Calculations on MnFePtNi9 (P4mm) (+1.5% shear strain between [001] and [110]) with DFT-PBEsol yield a density of states within about 0.4 eV of the Fermi level of 1.139 states/eV per atom, a spin polarisation near the Fermi level of -34.43 %, a largest spin moment on one atom of 3.206 μB, an energy relative to the unstrained cell of 1.112 meV/atom and a shear stress of 2.145 GPa.
Calculations on MgZnSSe (P3m1) (at 6 GPa) with DFT (r2SCAN) yield a mean electron mass of 0.22 m_e.
In the lab, unstrained CaLa2S4 (Th3P4 type, I-43d) shows a band gap of 2.7 eV (powder). Calculations on CaLa2S4 (I-42d) (-1% biaxial strain in the (001) plane) with DFT-PBEsol yield a theoretical band gap of 1.9 eV.
Calculations on GeSiW (C2/m) (+2.4% biaxial strain in the (010) plane, other dimensions held) with DFT (r2SCAN) yield a density of states within about 0.4 eV of the Fermi level of 0.186 states/eV per atom, an energy relative to the unstrained cell of 24.95 meV/atom and a mean in-plane stress, positive in tension of 11.16 GPa.
As measured, unstrained Si2W (tetragonal, I4/mmm) has a = 3.21, c = 7.88 Å and a density of 9.87 g/cm³ (theoretical density). Calculations on C11b Si2W (-1% biaxial strain in the (100) plane) with DFT-PBEsol yield a lattice constant c of 7.736 Å, a density of 10.10 g/cm³, a mean distance to the nearest neighbour of 2.572 Å, a shortest distance from W to its first shell of neighbours of 2.586 Å, a longest distance from W to its first shell of neighbours of 2.597 Å and a strain normal to the (100) plane of 0.525 %.
With DFT-PBEsol, we obtain for O6SnSr2Ti (P4/mmm) an energy of formation of -2.7 eV/atom.
Calculations on BaO6Ti3 (R32) with DFT-PBE yield a net moment of 0.2 μB/atom.
Calculations on CdMg2Te5Zn2 (Imm2) with DFT (LDA) (remark: doubtful: it includes the strain energy of another functional's geometry) yield an energy of formation of -0.5 eV/atom.